* wurtzite GaN (space group P63mc), oxygen–fluorine complex (O_N–F_i), charge +1, spin 1/2, about C1 symmetry, nucleus: Ga with 4 N at 1.94 to 1.95 Å, 1.95 Å from the atom with the most spin: DD-PBE0 on HSE06 geometries (remark: this charge is never the stable one; the isotropic part lacks core polarization) ⁶⁹Ga isotropic hyperfine coupling -72.5 MHz, anisotropic part (A∥ − a_iso)/2 of the ⁶⁹Ga hyperfine interaction -1.69 MHz